NaPd3Hg5 [Aem2] by DFT (r2SCAN) -> V/N 21.5 Å³ per atom